Computed values

ZnMg$_3$O$_4$ (P6$_3$/mmc) | HSE06 (remark: or more) | minimum vertical separation between the two lowest conduction bands near the CBM (HSE06): 3 eV